{"compound": "clean Ru(0001) slab versus a β-Si3N4(0001) slab with mixed termination (6.0 OH + 6.0 NH per nm²)", "system": "initial uptake of tricarbonyl(trimethylenemethane)ruthenium after the inhibitor aniline (100 Pa; a layer with a one-molecule gap in each cell wherever it stays), P_prec = 10 Pa", "method": "transition-state theory on rev-vdW-DF2//r2SCAN+rVV10 (no better than guessing on published processes)", "remark": "this method missed its lab check on sticking probabilities; first steps on ideal surfaces, not a film's selectivity; the slab has a lower form; this approach missed its lab check on selectivity; uptake on Ru(0001) may be too high; uptake on hydroxylated Si3N4 may be too low", "log₁₀ of the uptake selectivity ratio, Ru(0001) over hydroxylated Si3N4, at 150 °C": 15.1}
{"compound": "bare W(110)", "system": "reaction ZrCp(NMe2)3 → Zr(C5H5)(NMe2)2* + NMe2* (ZrCp(NMe2)3 = (cyclopentadienyl)tris(dimethylamido)zirconium), 1.13 nm² cell, gas at 10 Pa", "method": "transition-state theory on r2SCAN+rVV10", "remark": "this method missed its lab check on sticking probabilities; crowded by its periodic images; the adsorbed molecule has a nearly broken bond; with estimated vibrations", "log10 of the pre-exponential factor for the reaction from the adsorbed state in s⁻¹ at 250 °C": 11.4, "log10 k_fwd (k_fwd in s⁻¹, adsorbed reactant) at 250 °C": 0.7}
{"compound": "α-quartz silica", "system": "N–Al defect pair (N_O–Al_Si), charge +1, spin 1/2, about C1 symmetry, nucleus: N with 1 O at 1.34 Å, 1 Si at 1.82 Å and 1 Al at 1.92 Å, part of the defect and with the most spin", "method": "PBEsol on HSE06 geometries", "a_iso(¹⁴N) [MHz]": 21.8, "nitrogen-14 anisotropic hyperfine parameter (A∥ − a)/2 [MHz]": 31.7, "local spin population from Voronoi analysis [electrons]": 0.607}
{"compound": "porous organosilicate glass (SiCOH) with two methyl groups to three Si (modelled as Si27C18O45H54)", "system": "reaction Si-CH3 + H2 → Si-H + CH4 of one molecule with one Si-CH3 bond, at one 1.84 Å bond picked as typical, with the attacked Si bonded to 3 O and 1 C, and the leaving C to 3 H and 1 Si at angles of 111°, 111° and 112° to the bond, in the product", "method": "r2SCAN+rVV10", "remark": "the glass is a bond-switching model", "Bader charge on the attacked Si atom [e]": 3.14, "Bader charge on the attacking H atom of the molecule [e]": -0.68}